DFT results

Σ5(310) grain boundary in Cu (structure 2) / PET-MAD (a learned potential, grain ang: 20, relaxed ang: 14) / grain boundary energy per unit area 1.29 J m⁻² / GB excess volume 0.267 angstrom
second structural variant of the Σ19(116) boundary in molybdenum / r²SCAN / grain boundary energy per unit area 2.21 J m⁻² / GB excess volume 0.138 angstrom / RA product 0.8861 fΩ m²
Ru (112̄4) grain boundary (structure 2) / PET-MAD (a learned potential, grain ang: 18, relaxed ang: 12) / grain boundary energy per unit area 1.78 J m⁻² / GB excess volume 0.231 angstrom